First-principles data

| formula | symmetry | system | functional | monolayer VBM S(p) fraction [%] | Ga s-projected share of the lowest unoccupied states of the isolated monolayer [%] | relative Ga-p weight at the conduction band edge of the isolated layer [%] | In s-projected share of the lowest unoccupied states of the isolated monolayer [%] | relative In-p weight at the conduction band edge of the isolated layer [%] | S s-projected share of the lowest unoccupied states of the isolated monolayer [%] |
|---|---|---|---|---|---|---|---|---|---|
| rhombohedral InGaS3 | R3m | orbitals: Ga In S | r²SCAN+rVV10 | 93 | 41 | 15 | 3 | 0.0 | 20 |